Calculated properties

formula  system  method  remark  largest energy rise from any state to any later state along the reaction coordinate, including product desorption [eV]
hydroxylated monoclinic-phase HfO2(-111) at 2.3 terminal plus 2.3 bridging OH per nm²  reaction O-H* + BCl3 → O-BCl2* + HCl (first ligand exchange), cell area 1.31 nm²  r2SCAN+rVV10  this method missed its lab check on barriers; a higher saddle may lie on the way; other bonds change too; the path ends above the lowest product, and the step's own rise may be far lower; the saddle may be that of another motion  1.21
low-cristobalite SiO2(101) carrying 4.9 single (Q³) SiOH groups per 100 Å²  reaction O-AlEt2* + OH → O-AlEt(CH2CH2)* + H2O (hydrogen abstraction by a radical; following O-H* + AlEt3 → O-AlEt2* + C2H6; the grafted Al is bonded to one O and one OH of the surface), cell area 1.63 nm²  HSE06-D3(BJ)//r2SCAN+rVV10  not checked against measurements; no saddle was found  0.44